* Y3Sb2Bi (P-3m1): GGA-PBEsol E_f -1.1 eV/atom
* Fe₃PbTe₂ (P6₃/mmc, No. 194): rVV10 E_f 0.3 eV/atom